Relaxed structures from a DFT study of the reaction CH3CH2OH* → CH3CH2O* + H* on Mo(110) precovered with 1.8 CH2CHCHCH2 per nm²

They can include metastable forms and reference structures, such as a clean host or a free molecule. Learned potentials proposed many of the starting structures, and made any amorphous part.

A slab (C8H12Mo64), relaxed in rev-vdW-DF2 with the first 32 atoms held:
84
Lattice="10.9074 0 0 -3.6358 10.2836 0 0 0 25" pbc="T T F"
Mo 0 0 6
Mo 2.727 0 6
Mo 5.454 0 6
Mo 8.181 0 6
Mo -0.909 2.571 6
Mo 1.818 2.571 6
Mo 4.545 2.571 6
Mo 7.272 2.571 6
Mo -1.818 5.142 6
Mo 0.909 5.142 6
Mo 3.636 5.142 6
Mo 6.363 5.142 6
Mo -2.727 7.713 6
Mo 0 7.713 6
Mo 2.727 7.713 6
Mo 5.454 7.713 6
Mo 0.909 1.285 8.226
Mo 3.636 1.285 8.226
Mo 6.363 1.285 8.226
Mo 9.089 1.285 8.226
Mo 0 3.856 8.226
Mo 2.727 3.856 8.226
Mo 5.454 3.856 8.226
Mo 8.181 3.856 8.226
Mo -0.909 6.427 8.226
Mo 1.818 6.427 8.226
Mo 4.545 6.427 8.226
Mo 7.272 6.427 8.226
Mo -1.818 8.998 8.226
Mo 0.909 8.998 8.226
Mo 3.636 8.998 8.226
Mo 6.363 8.998 8.226
Mo 5.448 0 10.438
Mo 4.571 2.597 10.444
Mo -1.802 5.157 10.421
Mo 8.147 7.701 10.435
Mo 2.738 0.004 10.452
Mo 10.89 0.013 10.463
Mo -0.909 2.581 10.494
Mo 1.825 2.569 10.462
Mo 7.257 2.575 10.478
Mo 3.654 5.128 10.481
Mo 0.923 5.15 10.468
Mo 6.383 5.154 10.477
Mo -0.014 7.708 10.457
Mo 2.716 7.719 10.485
Mo 5.44 7.717 10.45
Mo 4.539 10.28 10.467
Mo -1.928 9.016 12.543
Mo 6.323 1.236 12.578
Mo 3.554 1.252 12.602
Mo 0.045 3.819 12.64
Mo 2.711 3.873 12.607
Mo 1.852 6.413 12.642
Mo 4.545 6.429 12.607
Mo -0.916 6.472 12.582
Mo 7.231 6.469 12.582
Mo 3.651 8.981 12.619
Mo 6.326 9.024 12.626
Mo 0.906 1.336 12.717
Mo 9.121 1.28 12.662
Mo 8.202 3.892 12.679
Mo 0.885 8.962 12.698
Mo 5.481 3.8 12.754
C 0.513 7.419 14.422
C -0.68 9.587 14.412
H -1.627 8.914 14.501
C 2.618 0.743 14.587
C 5.926 2.506 14.583
C 8.429 2.926 14.594
C 9.507 3.924 14.581
H -0.497 6.917 14.617
H 6.212 1.409 14.684
H 8.666 1.854 14.836
C 7.059 3.408 14.768
H -0.391 3.478 14.786
C 0.482 8.841 14.84
H 1.539 0.864 14.877
H 1.297 6.826 14.945
H 5.051 2.671 15.223
H -1.558 4.832 15.177
H 3.205 1.323 15.319
H 6.918 4.293 15.398
H 1.201 9.233 15.565
